Computed values

HSE06 predicts that calcite-type AlBO3 has a theoretical band gap E_g of 7.97 eV.

r²SCAN predicts that As4Sc5Se in #160 has a compression modulus of 90 GPa.

r²SCAN+U predicts that Na5Ca4V4O17 in I-4 has a V/N of 13.3 A^3/atom.

r²SCAN gives CuLu5O18Y6 in #8 a theoretical band gap E_g of 0.91 eV.

HSE06+D3 gives BiKMg2Te in #62 an E_form of -0.71 eV per atom.

r²SCAN gives a neutral N vacancy defect in CaN27Nb6Zr20 in #225 (nitrogen chemical potential at its upper limit) an E_f of 0.60 eV.

r²SCAN predicts that the (103) surface of Hf5Au10Zn3In2 in I4/mmm has a surface energy σ of 1.33 J/m².

r²SCAN+rVV10 predicts that Bi3GaO6 in #36 has a V/N of 15.0 A^3/atom.